Simulation summary

non-crystalline In–Ga–Zn oxide with [In]:[Ga]:[Zn] = 10:1:1, O atom (bonded to 4 In at 2.10 to 2.21 Å), quenched structure 5, no defects; r2SCAN with semicore states (remark: such values missed their lab check; a learned potential made the glass; the sign means little, as η is near 1); ¹⁷O C_Q: -2.21 MHz
bare monoclinic ZrO2(-111), band of the antisymmetric Si-C stretch of CH3 bonded to Si (mixed with the rock of CH3 bonded to Si; 2 modes per cell) at the reacting site after the step SiMe3(NMe2) → SiMe3* + NMe2*, 1.3 nm² cell; rev-vdW-DF2 (remark: not checked against measurements; the product may have lower forms); IR intensity per cell from the dynamic dipole normal to the surface: 0.1 km/mol
non-crystalline Ga-Zn oxide of metal composition Ga:Zn = 5:1, Ga atom (bonded to 5 O at 1.87 to 2.04 Å) (the higher in coupling of 2 such), quenched structure 7, no defects; LAK on r2SCAN geometries (remark: such values missed their lab check; a learned potential made the glass); quadrupole interaction constant C_Q of the ⁷¹Ga nucleus: 7.6 MHz
adsorbate-free Ru(0001), surface Ru atom (bonded to 9 Ru, and to P of the adsorbate; 0.1 Å above the adsorbate-free surface's top heavy atom) beside intact adsorbed PCl3, 0.99 nm⁻² coverage; r2SCAN ΔSCF on r2SCAN+rVV10 geometries (remark: its lab check passed, but had no case like this; at best metastable, as a reacted form is lower); binding energy of the Ru 3d5/2 photoemission line (zero at the Fermi level, calibrated using one measured line): 279.82 eV; binding energy offset of the ruthenium 3d5/2 photoemission peak from the substrate's own peak: -0.17 eV; initial-state part of BE(Ru 3d5/2) − BE(substrate Ru 3d5/2): -0.29 eV; screening component of the substrate-referenced ruthenium 3d5/2 binding-energy shift: 0.12 eV
cubic ordered Ga0.25Al0.75P (space group P-43m), Al-site K, chemically ordered alloy, growth conditions giving the lowest formation energy, Δμ(K) = -0.84 eV, Δμ(Al) = -1.11 eV with respect to elemental K and Al; r2SCAN with HSE06 band edges (remark: not converged with the cell's size; not checked against measurements); E_form at the VBM (q = +3): 4.06 eV; E_form at the VBM (q = +2): 3.91 eV; E_form at the VBM (q = +1): 3.88 eV; E_form at the VBM (q = 0): 4.52 eV; E_form at the VBM (q = -2): 7.19 eV
α-cristobalite SiO2(101) with a single-silanol density of 4.9 nm⁻², loss peak (mostly the O-H stretch of hydrogen-bonded OH2 bonded to Y) in the infrared difference spectrum (after less before, reacting groups only, field normal to the surface, 20 cm-1 line width) of the step Y-O-H* + HfCl4 → Y-O-HfCl3* + HCl (earlier: YCp3 binds at O-H and loses Cp as CpH, then H2O replaces the grafted group's Cp with OH, releasing CpH (twice)), computational cell 1.6 nm² in area; r2SCAN+rVV10 (remark: not checked against measurements; one OH had gained or lost an atom beforehand, which the equation doesn't show; noisy force constants; the product may have lower forms); IR intensity loss per cell (equivalent single line of the same peak height): 140 km/mol
zinc-blende gallium arsenide (space group F-43m), Ga-site Zn next to an As vacancy defect, charge +2, atom: Zn with 3 As at 2.38 Å, part of the defect; r2SCAN ΔSCF (remark: such values missed their lab check, which had only other elements; one k-point can split like atoms by about 0.3 eV); Zn 2p core-level shift with respect to Zn_Ga in the -1 charge state: 1.21 eV; initial-state component of the Zn 2p XPS chemical shift, referenced to zinc substituting for gallium in the -1 charge state: 1.08 eV; core-hole screening contribution to the Zn 2p binding-energy shift with respect to substitutional Zn_Ga with charge -1: 0.13 eV
polar Pca2₁ phase of HfO2 with 3.12 cat.% Mg and 6.25 cat.% Ta, zero external stress, one Hf29Ta2MgO64 SQS supercell, one domain, index 1 for the long axis and 3 for the polar axis, pointing along P relative to fluorite; DFT (LDA) (remark: not checked against measurements); piezoelectric charge coefficient (d33): -2.5 pm/V; piezoelectric charge coefficient (d31): -1.8 pm/V; piezoelectric charge coefficient (d32): -1.8 pm/V; piezoelectric charge coefficient (d15): -1.8 pm/V; piezoelectric charge coefficient (d24): 7.5 pm/V; effective d33,f of a film clamped by its substrate, along c: -3.71 pm/V
interstitial H near the interface of Al2O3 on Ge(001), 0.9 Å into the amorphous Al2O3 from interface 1, the upper (001) face of Ge against Al2O3, bonded to 1 O at charge +1, bonded to 1 O at charge -1, Fermi level at the VBM of Ge, against H2 molecules; DFT-HSE06 (remark: one site in one model; includes a wider rearrangement of the stack; the H stays a proton, with its electrons on the stack's own atoms; not checked against measurements); E_f (q = 0): -0.18 eV; E_f (q = -1): -0.26 eV
a single Au adatom on Ta(100); RPBE (remark: the same calculation in r2SCAN+rVV10 missed its lab check on metal adatoms); adatom binding energy relative to the free atom (negative = bound): -3.686 eV
exchange reaction WH3(O)F(g) + BH3(g) → WH4(O)(g) + BH2F(g); collision-limit rate theory on CCSD(T)//ωB97X-D3(BJ) (remark: not checked against measurements; no saddle was found, and the real rate may be far lower); upper-bound log₁₀[k_∞(100 °C)/(cm³ molec⁻¹ s⁻¹)]: -15.3; upper-bound log₁₀[k_∞(200 °C)/(cm³ molec⁻¹ s⁻¹)]: -13.8; upper-bound log₁₀[k_∞(300 °C)/(cm³ molec⁻¹ s⁻¹)]: -12.9; upper-bound log₁₀[k_∞(400 °C)/(cm³ molec⁻¹ s⁻¹)]: -12.2
gas-phase proton-transfer reaction In(OH)2F + H2O → In(OH)3 + HF; collision-limit rate theory on ωB97M-V//ωB97X-D3(BJ) (remark: this method missed its lab check on rates; no saddle was found, and the real rate may be far lower); upper-bound log₁₀[k_∞(100 °C)/(cm³ molec⁻¹ s⁻¹)]: -14.2; upper-bound log₁₀[k_∞(200 °C)/(cm³ molec⁻¹ s⁻¹)]: -13.2; upper-bound log₁₀[k_∞(300 °C)/(cm³ molec⁻¹ s⁻¹)]: -12.6; upper-bound log₁₀[k_∞(400 °C)/(cm³ molec⁻¹ s⁻¹)]: -12.1